DFT results

Ta4Pt4AlIn3 (P-43m)
functional: r2SCAN+SOC
remark: doubtful
orientationally averaged effective hole mass (harmonic average): 0.409 m_0

LaIr2Ga2 (I4/mmm), Ga-site Pb, substitution level 1/10
functional: hybrid DFT (HSE06)
near-Fermi-level density of states (DOS, window half-width ≈ 0.4 eV): 0.361 states/eV per atom

Sr4RhAg(001) (C2/c), 11.5 Å thick film
functional: hybrid DFT (HSE06)
remark: doubtful: it includes the strain energy of another functional's geometry
specific surface energy: 0.49 J/m2

LiCN(010) (Pnma), 9.1 Å thick film
functional: HSE12
theoretical direct gap E_g,dir: 8.030 eV